First-principles data

compound, space group, system, method, remark, result
two-dimensional GeSe monolayer with the SnS-type lattice, -, "at +2% strain along the zigzag axis with the other axis held, in a form with no polar shift, on the polar form's lattice", DFT (r2SCAN), not checked against measurements, energy referenced to the polar state 720.52 meV per 4-atom cell
"SF6 on p(2×2)-O/Ir(111), 0.25 ML O in fcc hollows", -, "undissociated, 0.98 molecules/nm²", r2SCAN+rVV10, -, net Bader charge of the adsorbate -0.03 e; Φ(with adsorbate) − Φ(without adsorbate) -0.16 eV
3-layer stack of WSi2N4 in AbBcBbA BcCaCcB AbBcBbA stacking, -, "anion positions in capital letters, lowest atomic plane first", optB86b-vdW, not checked against measurements, VB edge position relative to E_vac on the upper side -5.296 eV; conduction band minimum relative to the top vacuum level -3.374 eV
sinoite (disilicon dinitride oxide), -, "complex of a H interstitial defect and Si-site P, charge -1, spin 1/2, about C1 symmetry, nucleus: Si with 1 O at 1.64 Å and 3 N at 1.70 to 1.72 Å, 2.73 Å from the atom with the most spin", r2SCAN on HSE06 geometries, this charge is never the stable one, spin-up minus spin-down electron count in the atom's Voronoi cell 0.008 electrons
amorphous oxide with a metal composition of In:Ga:Zn = 3:1:2, -, "O atom (bonded to 3 In and 1 Ga; to 2 In and 1 Ga without the defect; 3.51 Å from the defect) at an O vacancy (charge 0; the missing O was bonded to 1 In, 1 Ga and 2 Zn; nearest metals Ga at 1.7 Å, In at 1.9 Å, Zn at 2.4 Å, Zn at 2.9 Å and Zn at 2.9 Å)", LAK on r2SCAN geometries, such values missed their lab check; a learned potential made the glass; includes a lasting rearrangement of the glass, ¹⁷O quadrupolar coupling constant C_Q -2.35 MHz
monoclinic HfO2(010) between TiN(001) electrodes, -, Hf atom (bonded to 5 O at 1.97 to 2.28 Å and 1 N at 2.28 Å; 2.3 Å into the monoclinic HfO2(010) from the electrode's outer plane) in a stack, DFT (r2SCAN), "one small model of the interface; the stack has a lower, rebuilt form", ground-state net Bader charge on the hafnium atom 2.63 e; screening charge (electrons gained) on the core-hole atom in bands within roughly 1 eV of EF 0.39
reaction Co(Cp)* + O* → Co* + cyclo[CH(O)CHCHCHCH]* on Co(0001), -, -, harmonic transition-state theory on RPBE//rev-vdW-DF2, "the saddle is only one stage's, and another may be higher; a lower path, on which other bonds change too, may exist; DFT didn't follow the whole path", "base-10 logarithm of the per-site forward rate constant in s⁻¹ at 200 °C and unit coverages -19.2; base-10 logarithm of the per-site forward rate constant in s⁻¹ at 300 °C and unit coverages -13.8; base-10 logarithm of the per-site forward rate constant in s⁻¹ at 400 °C and unit coverages -10.0; common logarithm of the rate constant of the back reaction in s⁻¹ per site, at 300 °C and unit coverages 3.2"
gaseous SeI2, -, name: selenium diiodide, ωB97X-D3(BJ), -, harmonic vibrational frequency of mode 1 of 3 (ascending order) 80 cm-1; harmonic vibrational frequency of mode 2 of 3 (ascending order) 271 cm-1; harmonic vibrational frequency of mode 3 of 3 (ascending order) 282 cm-1
two-atom system of uncharged Mg and In in free space, -, "lowest-lying state found, unrestricted orbitals", scalar-relativistic r2SCAN, -, ⟨S**2⟩ at r = 1.1 Å 3.75; ⟨S**2⟩ at r = 1.2 Å 3.75; ⟨S**2⟩ at r = 1.3 Å 3.75; ⟨S**2⟩ at r = 1.4 Å 3.75; ⟨S**2⟩ at r = 1.5 Å 3.75; ⟨S**2⟩ at r = 1.6 Å 3.75
"bare Si(100), with buckled dimers (p(2×2))", -, "C atom (bonded to O and W, and to Si of the surface) of intact adsorbed W(CO)6, coverage 0.85 per nm²", r2SCAN+rVV10, "at best metastable, as a reacted form is lower", "d_C-O 1.31 Å; d_C-W 2.15 Å; C–Si bond length to the surface 1.96 Å; height along the surface normal, measured from the adsorbate-free slab's topmost heavy atom 1.3 Å"
amorphous SiO2 with 4.1 OH per nm², -, "reaction C8H11O2Si* + H2 → C8H12O2Si + H* at a full inhibitor layer of trimethoxy(phenyl)silane (bound by SiPh(OMe)3 + H* → SiC8H11O2* + CH4O; 2.1 per nm²), 1.45 nm² cell, gas at 10 Pa", transition-state theory on optB88-vdW//r2SCAN+rVV10, r2SCAN+rVV10 missed its lab check on layers' densities and losses; one patch of a glass that a learned potential made; the slab has a lower form, "Arrhenius parameter Ea for the rate constant from the adsorbed state at 250 °C 2.63 eV; log10 of the first-order rate constant for reaction of the adsorbed species, in s⁻¹, at 250 °C -16.2; log10 of the backward rate constant (s⁻¹) at 250 °C -0.5; Ea,des of the gaseous product at 250 °C (Arrhenius) 0.90 eV; log10 of the rate coefficient for desorption of the gaseous product in s⁻¹ at 250 °C 10.2; log10 of the reactive sticking probability at 250 °C -28.4"
amorphous oxide with a metal composition of In:Ga:Zn = 1:1:2, -, "Zn atom (bonded to 4 O; 3.26 Å from the defect) at an O vacancy holding one H (charge +1; as H on metal; the missing O was bonded to 1 In, 1 Ga and 1 Zn; nearest metals Ga at 1.6 Å, In at 2.1 Å, Zn at 2.4 Å, Zn at 3.2 Å and Zn at 3.3 Å)", LAK on r2SCAN geometries, such values missed their lab check; a learned potential made the glass, ⁶⁷Zn C_Q -15.4 MHz
fluorinated α-Al2O3 (0001) surface with an F coverage of 15.3 nm⁻², -, "top Al atom (originally bonded to 3 O and 3 F) carrying 1 OCH3 (the surface has 1 F fewer), 1.37 nm² surface cell", r2SCAN+rVV10, -, "Bader partial charge on the aluminum atom 2.61 e; summed ligand Bader charge -0.84 e; Δz(Al), outward positive 0.01 Å; shortest bond distance from the Al atom to the surface 1.77 Å; number of bonds still linking the Al atom to the surface 5"
gaseous RuBr(CO)2, -, name: bromodicarbonylruthenium, binary-encounter-Bethe (BEB) theory on Hartree-Fock orbitals with an ωB97M-V threshold, not checked against measurements; Hartree-Fock's electronic state may differ from DFT's, Maxwellian-averaged ionization rate coefficient at an electron temperature of 2 eV 4.3e-16 m³/s; Maxwellian-averaged ionization rate coefficient at an electron temperature of 3 eV 3.2e-15 m³/s; Maxwellian-averaged ionization rate coefficient at an electron temperature of 5 eV 1.9e-14 m³/s; Maxwellian-averaged ionization rate coefficient at an electron temperature of 10 eV 9.5e-14 m³/s
the gas-phase dissociative electron attachment e⁻ + OF2 → OF⁻ + F, -, -, CCSD(T)//ωB97X-D3(BJ), not checked against measurements, 0 K thermochemical threshold energy -0.62 eV
O vacancy with added 2 H near the interface of amorphous SiO2 on amorphous InGaZnO4 (model 2), -, "a-SiO2 side of interface 2, d = 5.7 Å", hybrid DFT (HSE06), one site in one model; the passivant doesn't stay bonded at the defect; includes a wider rearrangement of the stack; an unsure charge correction; not checked against measurements, "BE (positive if bound) vs. 2 separate interstitial H 5.0 Å into a-SiO2, EF set at the a-InGaZnO4 VBM 1.21 eV"
NbAl3, I4/mmm, -, RPBE on rescaled r2SCAN geometries, -, heat of formation -0.42 eV per atom
Cu (copper), "Fm-3m, no. 225", "(111) cleavage with He occupying interstitial sites on the fracture plane, 1 He per 4 primitive in-plane unit cells (planar density 4.52 × 10¹⁴ cm⁻²), electrically neutral cell, cleaved between layers initially 2.06 Å apart, He on the relaxed fracture surface", DFT (r2SCAN), -, work function (of the face with He) 4.81 eV
gas-phase dissociative electron attachment e⁻ + ZnEt(NMe2) → ZnEt + NMe2⁻, -, -, CCSD(T)//ωB97X-D3(BJ), not checked against measurements, 0 K thermochemical threshold energy 2.62 eV
hydrogen interstitial (H_i) in amorphous In-Ga oxide with In:Ga = 2:1, -, "180-atom cell, configuration 1, Fermi energy at the conduction band edge, ½H2 reference", HSE06 (relaxed in HSE06), a learned potential made the glass; not checked against measurements, "defect formation energy at the lowest-energy site, q = +1 -1.27 eV; formation energy at the most stable site in charge state -1 (hydride only at charge -1) 1.09 eV; formation energy of a hydroxyl with two nearby trapped electrons at the most stable site in charge state -1 0.22 eV"
reaction Al(C2H5)2(Cp)* → Al(C2H5)(Cp)* + C2H5* on Al/Rh-terminated RhAl(110), -, -, RPBE//rev-vdW-DF2, this method puts whole depositions too far uphill, "surface reaction energy ΔE, each adsorbate in its own cell -0.33 eV"
antipolar orthorhombic (Pbca) HfO2 with N on 3.12% of the anion sites and compensating vacancies on 1.56% of the O sites, -, "stress-free, Hf32O61N2 cell", HSE06 on r2SCAN+rVV10 geometries, not checked against measurements, "highest occupied state relative to that of the ferroelectric Pca2_1 phase (anion alignment) 0.05 eV; conduction band edge relative to that of the polar Pca21 phase, with levels aligned at the anions -0.03 eV"
fragmentation of adsorbed SiBr3CH3 into SiBr3 and CH3 adspecies on Si-terminated NbSi2(10-12), -, -, harmonic transition-state theory on r2SCAN+rVV10//rev-vdW-DF2, "the same calculation in rev-vdW-DF2 missed its lab check on barriers; only an estimate, as no saddle converged; further bonds break past the saddle", "log10 kf(200 °C) in s⁻¹ -3.1; log10 kf(300 °C) in s⁻¹ -0.3; log10 kf(400 °C) in s⁻¹ 1.7; common logarithm of the rate constant of the back reaction in s⁻¹ per site, at 300 °C and unit coverages -7.1; base-10 logarithm of the reactive sticking coefficient at 300 °C -13.2"
CH3CH2C(ads) → CH3CHC(ads) + H(ads) on hexagonal MoSi2(10-11) (Si termination), -, -, harmonic transition-state theory on RPBE//rev-vdW-DF2, -, "log10 kf(200 °C) in s⁻¹ 8.7; log10 kf(300 °C) in s⁻¹ 9.3; log10 kf(400 °C) in s⁻¹ 9.8; common logarithm of the rate constant of the back reaction in s⁻¹ per site, at 300 °C and unit coverages 8.4"
V, Im-3m, "O trapped at a vacancy, vacancies in equilibrium, under 1 bar of O2, if no compound forms", PBEsol on rescaled r2SCAN geometries, "not checked against measurements; run without spin, though r2SCAN would give the crystal moments; beyond the dilute limit, so only a formal value", log10 of the equilibrium concentration of dissolved O in atoms per host atom at 100 °C 29.0; log10 of the equilibrium concentration of dissolved O in atoms per host atom at 400 °C 14.3; log10 of the equilibrium concentration of dissolved O in atoms per host atom at 800 °C 7.5
the reaction NH3* + F* → NH2* + HF* on Rh(111), -, -, harmonic transition-state theory on optB88-vdW//rev-vdW-DF2, the same calculation in rev-vdW-DF2 missed its lab check on barriers; a lower minimum lies just before the saddle, base-10 logarithm of the per-site forward rate constant in s⁻¹ at 200 °C and unit coverages 5.6; base-10 logarithm of the per-site forward rate constant in s⁻¹ at 300 °C and unit coverages 6.7; base-10 logarithm of the per-site forward rate constant in s⁻¹ at 400 °C and unit coverages 7.5
reaction Al(N(CH3)2)2(Cp)* → Al(N(CH3)2)2* + (Cp)* on Al-terminated θ-CuAl2(001), -, -, optB88-vdW//rev-vdW-DF2, the same calculation in rev-vdW-DF2 missed its lab check, "intrinsic activation energy of the surface step, from the adsorbed reactant 0.65 eV; ETS relative to the gas-phase reactant -2.09 eV"
"TiN(111), with a full layer of NH in the places of the next N", -, "reaction N-H* + MoCl5 → N-MoCl4* + HCl, 0.93 nm² cell", rev-vdW-DF2//r2SCAN+rVV10, not checked against measurements, "ΔE, separated reactants → adsorbed products -0.41 eV; energy of the separated products relative to the separated reactants -0.15 eV; overall energy change from isolated reactants to isolated products (with annealing of the surface) -1.87 eV; by-product desorption energy 0.26 eV"
Al2O3 on In-terminated InP(001), -, model's only O atom bonded to one Al and one In in the amorphous Al2O3 in a stack, PBEsol on HSE06 geometries, atoms' shifts narrowly missed their lab check; one small model of the interface, initial-state XPS shift of the O 1s line relative to its mean position within the amorphous Al2O3 -0.01 eV
amorphous oxide with a metal composition of In:Ga:Zn = 5:1:6, -, "Ga atom (neighbours O at 1.81, 1.82 and 1.84 Å; H at 1.67 Å; nearest metal In at 3.12 Å; 1.66 Å from the defect) at an O vacancy holding two H (charge +2; as one H on metal and a hydroxyl; the missing O was bonded to 2 In and 1 Ga; nearest metals Ga at 1.7 Å, In at 2.1 Å, Zn at 3.2 Å, In at 3.3 Å and Zn at 3.4 Å)", r2SCAN ΔSCF, "not checked against measurements; a learned potential made the glass; without the cell's charged background, about 0.2 eV higher per unit of positive charge", ΔBE(Ga 2p) relative to the Ga mean in the defect-free film 0.37 eV
Ge (germanium), -, "substitutional W atom, neutral charge state, spin moment 2 μB, defect density 1×10²⁰ cm⁻³", HSE06 (partly with r2SCAN force constants) + T-matrix and Boltzmann transport, "the same calculation in r2SCAN missed its lab check; leaves out scattering by the defect's spin or reorientation; from a small supercell, whose images affect the defect strongly", LTC at room temperature with the defect modelled solely by its mass difference ΔM 45.0 W/m·K; lattice thermal conductivity at room temperature with defect scattering from force-constant changes only 46.1 W/m·K
Si3N4 (trisilicon tetranitride), -, "primary knock-on nitrogen atom, β-Si3N4 structure, PKA off the threefold axes with 3 Si neighbors, 182-atom supercell, 0 K, recoil direction [0.21 -0.78 0.57 1], 27° from the direction to a bonded neighbor, impact parameter 0.8 Å with the Si atom 1.5 Å ahead, single trajectory, PKA energy 24.8 eV", r2SCAN molecular dynamics, -, "t(E_pot,max) 53.6 fs; PKA displacement at the potential energy maximum 2.37 Å; minimum N–N distance reached in the cell 1.34 Å; d_min(N–Si) reached in the cell 1.21 Å; minimum Si–Si distance reached in the cell 2.42 Å"